La$_4$ZnSe$_3$ (I4/mmm) by r²SCAN+rVV10 => number of electrons in occupied 4p states per Se atom 4.4, occupied Se 4p band center relative to the Fermi level -4.06 eV
K$_4$Pd(PO$_4$)$_2$ (C2/m) by r2SCAN meta-GGA => number of electrons in occupied 2p states per O atom 5.0, occupied O 2p band centre relative to the VBM -3.14 eV
Mn$_2$Ga$_5$ (P4/mbm) by r2SCAN meta-GGA => number of electrons in occupied 3d states per Mn atom 5.8, occupied Mn 3d band center relative to the Fermi level -2.40 eV, number of electrons in occupied 4s states per Ga atom 1.0, occupied Ga 4s band center relative to the Fermi level -6.99 eV, number of electrons in occupied 4p states per Ga atom 2.2, occupied Ga 4p band center relative to the Fermi level -4.21 eV
La$_5$IrGe$_2$ (Pbam) by r2SCAN meta-GGA => number of electrons in occupied 5d states per La atom 2.1, occupied La 5d band center relative to the Fermi level -1.81 eV, number of electrons in occupied 4f states per La atom 0.2, occupied La 4f band center relative to the Fermi level -1.57 eV, number of electrons in occupied 5d states per Ir atom 7.9, occupied Ir 5d band center relative to the Fermi level -2.88 eV
KBa2TcO6 (P21/c) by r2SCAN meta-GGA => number of electrons in occupied 2p states per O atom 5.0, occupied O 2p band centre relative to the VBM -1.73 eV
La6AsP3Se2 (C2/m) by r²SCAN+rVV10 => number of electrons in occupied 5d states per La atom 2.0, number of electrons in occupied 4f states per La atom 0.2, occupied La 4f band center relative to the Fermi level -2.28 eV, number of electrons in occupied 4s states per As atom 1.5, occupied As 4s band center relative to the Fermi level -10.28 eV, number of electrons in occupied 4p states per As atom 3.8
Mn$_4$AuZnN$_2$ (Amm2) by r2SCAN meta-GGA => number of electrons in occupied 2p states per N atom 4.4, occupied N 2p band center relative to the Fermi level -5.40 eV
Hf$_4$ZnInC$_2$ (P$\bar{6}$m2) by r2SCAN meta-GGA => number of electrons in occupied 5d states per Hf atom 3.0, occupied Hf 5d band center relative to the Fermi level -2.60 eV, number of electrons in occupied 3d states per Zn atom 9.9, occupied Zn 3d band center relative to the Fermi level -6.80 eV, number of electrons in occupied 5s states per In atom 1.1, occupied In 5s band center relative to the Fermi level -5.43 eV
ordered Mg$_{0.5}$Cd$_{0.5}$Cr$_2$O$_4$ (F$\bar{4}$3m) by r²SCAN+U => number of electrons in occupied 4d states per Cd atom 9.9, occupied Cd 4d band centre relative to the VBM -7.27 eV, number of electrons in occupied 3d states per Cr atom 4.1, occupied Cr 3d band centre relative to the VBM -2.20 eV, number of electrons in occupied 2p states per O atom 5.1, occupied O 2p band centre relative to the VBM -3.58 eV
Y$_2$Ta$_3$Si$_4$ (P2$_1$/c) by r2SCAN meta-GGA => number of electrons in occupied 4d states per Y atom 2.4, occupied Y 4d band center relative to the Fermi level -2.46 eV, number of electrons in occupied 5d states per Ta atom 4.2, occupied Ta 5d band center relative to the Fermi level -2.30 eV, number of electrons in occupied 3p states per Si atom 2.9, occupied Si 3p band center relative to the Fermi level -3.27 eV
Hf$_2$MoZn (P4/mmm) by r2SCAN meta-GGA => number of electrons in occupied 5d states per Hf atom 3.2, occupied Hf 5d band center relative to the Fermi level -1.77 eV, number of electrons in occupied 4d states per Mo atom 5.6, occupied Mo 4d band center relative to the Fermi level -1.44 eV, number of electrons in occupied 3d states per Zn atom 9.9, occupied Zn 3d band center relative to the Fermi level -7.22 eV
Cs$_2$TiF$_6$ (Fm$\bar{3}$m) by r2SCAN meta-GGA => number of electrons in occupied 5p states per Cs atom 6.0, occupied Cs 5p band centre relative to the VBM -3.84 eV, number of electrons in occupied 3d states per Ti atom 1.8, occupied Ti 3d band centre relative to the VBM -2.13 eV, number of electrons in occupied 2p states per F atom 5.6, occupied F 2p band centre relative to the VBM -0.98 eV
SrYNi10 (Pmmm) by r2SCAN meta-GGA => number of electrons in occupied 4d states per Y atom 2.3, occupied Y 4d band center relative to the Fermi level -2.84 eV, number of electrons in occupied 3d states per Ni atom 8.9, occupied Ni 3d band center relative to the Fermi level -1.89 eV
GdZrAu2Ga2 (P-6m2) by r2SCAN meta-GGA => number of electrons in occupied 5d states per Gd atom 2.1, occupied Gd 5d band center relative to the Fermi level -2.57 eV, number of electrons in occupied 4f states per Gd atom 7.0, occupied Gd 4f band center relative to the Fermi level -5.69 eV, number of electrons in occupied 4d states per Zr atom 3.1, occupied Zr 4d band center relative to the Fermi level -2.49 eV
FeRh$_4$Zn$_2$Ge (P4/mmm) by r2SCAN meta-GGA => number of electrons in occupied 3d states per Fe atom 6.4, occupied Fe 3d band center relative to the Fermi level -3.92 eV, number of electrons in occupied 4d states per Rh atom 8.6, occupied Rh 4d band center relative to the Fermi level -2.80 eV, number of electrons in occupied 3d states per Zn atom 10, occupied Zn 3d band center relative to the Fermi level -7.36 eV
Ba$_2$AgAu (P2$_1$/m) by r2SCAN meta-GGA => number of electrons in occupied 5p states per Ba atom 6.0, occupied Ba 5p band center relative to the Fermi level -14.39 eV, number of electrons in occupied 4d states per Ag atom 9.9, occupied Ag 4d band center relative to the Fermi level -4.93 eV, number of electrons in occupied 5d states per Au atom 9.8, occupied Au 5d band center relative to the Fermi level -4.64 eV
Sr$_4$RhAg$_2$ (C2/m) by r2SCAN meta-GGA => number of electrons in occupied 4d states per Rh atom 9.2, occupied Rh 4d band center relative to the Fermi level -1.50 eV, number of electrons in occupied 4d states per Ag atom 9.9, occupied Ag 4d band center relative to the Fermi level -4.91 eV
ScSbO$_4$ (Cmmm) by r2SCAN meta-GGA => number of electrons in occupied 2p states per O atom 5.0, occupied O 2p band centre relative to the VBM -2.49 eV
MnCoPtZn (F$\bar{4}$3m) by r2SCAN meta-GGA => number of electrons in occupied 3d states per Zn atom 10, occupied Zn 3d band center relative to the Fermi level -7.37 eV
CaPdZn4 (F-43m) by r2SCAN meta-GGA => number of electrons in occupied 4d states per Pd atom 9.6, occupied Pd 4d band center relative to the Fermi level -3.12 eV, number of electrons in occupied 3d states per Zn atom 10, occupied Zn 3d band center relative to the Fermi level -7.96 eV
C$_{12}$H$_8$Cl$_2$FeO$_4$S$_8$ (P$\bar{1}$) by r²SCAN+rVV10 => number of electrons in occupied 2p states per O atom 4.6, occupied O 2p band centre relative to the VBM -5.52 eV, number of electrons in occupied 3p states per S atom 3.7, occupied S 3p band centre relative to the VBM -4.69 eV, number of electrons in occupied 3p states per Cl atom 5.6, occupied Cl 3p band centre relative to the VBM -3.10 eV
MoCl$_3$ (P$\bar{3}$1c) by r²SCAN+U+rVV10 => number of electrons in occupied 4d states per Mo atom 4.5, occupied Mo 4d band centre relative to the VBM -2.55 eV, number of electrons in occupied 3p states per Cl atom 5.4, occupied Cl 3p band centre relative to the VBM -2.48 eV
Ti$_2$VRh$_5$ (Pbam) by r2SCAN meta-GGA => number of electrons in occupied 3d states per Ti atom 2.7, occupied Ti 3d band center relative to the Fermi level -2.87 eV, number of electrons in occupied 3d states per V atom 3.7, occupied V 3d band center relative to the Fermi level -2.91 eV, number of electrons in occupied 4d states per Rh atom 8.3, occupied Rh 4d band center relative to the Fermi level -3.26 eV
YAgSnCl$_6$ (P$\bar{3}$1c) by r²SCAN+rVV10 => number of electrons in occupied 3p states per Cl atom 5.5, occupied Cl 3p band centre relative to the VBM -2.97 eV